compound & symmetry & functional & remark & net magnetic moment [μB/atom] \\
\hline
tetragonal Ti$_{5}$Co$_{5}$Sn$_{2}$C$_{3}$ & I4/mmm & DFT-r2SCAN & the magnetic order is undecided & 0.00 \\
Zn3SnGe2Sb2Te2 & I-4m2 & r²SCAN+rVV10 & - & 0.00 \\
Hg3(BH4)2Te2 & I213 & r²SCAN+rVV10 & - & 0.00 \\
monoclinic Ni$_{11}$S$_{24}$ & P2/m & DFT-r2SCAN & the magnetic order is undecided & 0.00 \\
trigonal BaCaPb$_{2}$Sn$_{2}$ & P-3m1 & DFT-r2SCAN & - & 0.00 \\
Ca2ZrS4 & Pnma & r²SCAN+rVV10 & - & 0.00 \\
monoclinic HgBe$_{4}$Se$_{5}$ & C2 & r²SCAN+rVV10 & - & 0.00 \\
monoclinic CuCoIn$_{2}$Se$_{5}$ & Pm & r²SCAN+rVV10 & - & 0.01 \\
monoclinic Y$_{2}$O$_{2}$(O$_{2}$) & P2$_{1}$/c & r²SCANh & - & 0.00 \\
orthorhombic CaMnHf$_{2}$Se$_{6}$ & Cmc2$_{1}$ & DFT-r2SCAN & - & 0.00 \\
SnVO2 & P1 & r²SCAN+U+rVV10 & - & 0.06 \\
tetragonal BaZrO$_{2}$ & P4/mmm & DFT-r2SCAN & - & 0.00 \\
BaCaPd2O5 & P21 & DFT-r2SCAN & - & 0.00 \\
rhombohedral Cu$_{3}$VS$_{3}$ & R3c & r²SCAN+rVV10 & - & 0.29 \\
NiO2 & Pnnm & r²SCAN+U & - & 0.00 \\
orthorhombic LaO$_{2}$ & Cmcm & DFT-r2SCAN & - & 0.33 \\